crystal	case	functional	remark	result
HCl-adsorbed a-HfO2 (10.0 HCl/nm², initially bare surface)	1.20 nm² cell	r2SCAN+rVV10	a rebuilt layer, which a real surface needn't reach; one patch of a glass that a learned potential made	mean Bader charge (added H bonded to 1 O) 0.62 e; mean H-O bond length (added H bonded to 1 O) 0.975 Å
restructured a-SiO2 with F after adsorption of 1.4 HF molecules per nm²	1.45 nm² cell	r2SCAN+rVV10	a rebuilt layer, which a real surface needn't reach; one patch of a glass that a learned potential made	mean Bader charge (added F bonded to 1 Si) -0.86 e; mean F-Si bond length (added F bonded to 1 Si) 1.574 Å
initially bare Al(110), after adsorbing 4.4 Cl per nm²	0.90 nm² cell	r2SCAN+rVV10	-	mean Bader charge (added Cl bonded to 2 Al) -0.88 e; mean Cl-Al bond length (added Cl bonded to 2 Al) 2.359 Å
initially bare rutile TiO2(110), after replacing 3.5 O per nm² by 2 F each	1.15 nm² cell	r2SCAN+rVV10	sensitive to the slab's thickness	mean Bader charge (added F bonded to 2 Ti) -0.70 e; mean F-Ti bond length (added F bonded to 2 Ti) 1.980 Å